Computed values

Crystal, Symmetry, Case, Functional, Remark, Result
InSiAs, Imm2, point defect Na_i, a hydrogen-like model (on r2SCAN+rVV10's band mass), a hydrogen-like estimate, "defect's donor level, below the conduction-band bottom 0.02 eV; defect's deepest level, from the nearer band edge 0.02 eV"
HfCoPt2, P4/mmm, "double counting: fixed, kelvin: 600", r2SCAN+DMFT at 600 K with a fixed double counting, -, "magnetic ions' share of the states at the poorer edge of the gap by DMFT, taken as 0 if there is no gap or a wide band sets it 0.00 %"
Y16CoSe15S16, P1, -, HSE06, -, calculated band gap 0.00 eV
Sr3OTe2, C2/c, -, DD-RSH-CAM with spin-orbit coupling, -, calculated excess of the least direct gap over the band gap by DD-RSH-CAM 0.00 eV
AgSc5S8, C2/m, neutral point defect V_Sc, r2SCAN, -, change of the net moment by a vacancy 0.00 μB
Fe4AlGe, P3m1, -, r2SCAN+rVV10, -, volume 12.1 Å³ per atom
ZrNi3As2, C2/m, "(100)-oriented surface, no spin", r2SCAN+rVV10, -, surface energy 1.56 J/m²
Si64C, Cmm2, -, r2SCAN, -, density 2.31 g/cm³; cohesive energy 4.66 eV/atom
Ca8Pt7SnF48, R-3, -, r2SCAN0, -, magnetic moment 0.00 μB per atom
CdInSbTe, R3m, -, "derived from HSE06, and from the study of doping limits (r2SCAN+rVV10, against HSE06's band edges)", -, span between the two doping limits 0.77 eV
CaMnTi2O6, R3, -, r2SCAN+U, -, bulk modulus 160 GPa
Hg3W2O9, P21/m, -, "HSE06, of the electrons alone, at long wavelengths", -, birefringence 0.207; refractive index 1.733